According to r2SCAN, AlMg4Sc5 (space group P4/mmm, tetragonal) has a width of the photon-energy range with hyperbolic dispersion of 0.00 eV and an interband ε_2 averaged over 800–2500 nm of 27.
According to r2SCAN, PtIr6Rh (space group P4/mmm, tetragonal) has a formation energy of 0.04 eV/atom.